Calculated properties

Calculations on Sr2Al2Si2P5N (space group P1, triclinic) with DFT-PBEsol (remark: doubtful: the cell and its end members may not have kept one structure) yield an energy of mixing from SrAlSiN3 and SrAlSiP3 in the P21 structure of 23.83 meV/atom. Calculations on Sr2Al2Si2P3N3 (space group P1) with vdW-DF3-opt1 (remark: doubtful: it includes the strain energy of another functional's geometry) yield an energy of mixing from SrAlSiN3 and SrAlSiP3 in the P21 structure of 69.67 meV/atom. With vdW-DF3-opt1, we obtain for Sr2Al2Si2PN5 (space group P1, triclinic) (remark: doubtful: it includes the strain energy of another functional's geometry) an energy of mixing from SrAlSiN3 and SrAlSiP3 in the P21 structure of 96.06 meV/atom.